formula	space group	system	method	remark	result
quartz (silicon(IV) oxide)	#154	V_Si center, charge -4, atom: Si with 5 O at 1.66 to 1.85 Å and 1 Si at 2.50 Å, 1.8 Å from the defect	r2SCAN	-	Bader charge of Si (ground state) 3.21 e; change in the Bader charge of Si (from the perfect crystal) -0.02 e
Si(100)-(2×1):H with H–Si–Si–H dimers	-	surface Si atom (bonded to H and 2 Si, and to O of the adsorbate; level with the adsorbate-free surface's top heavy atom) beside reacted SOCl2 (split into ClOS (on Si) and Cl (on Si)), areal coverage of 0.85 per square nanometer	r2SCAN on r2SCAN+rVV10 geometries	other products may be lower	Bader charge of Si (ground state) 1.34 e; Bader charge of Si (with the core hole, counting its charge) 0.39 e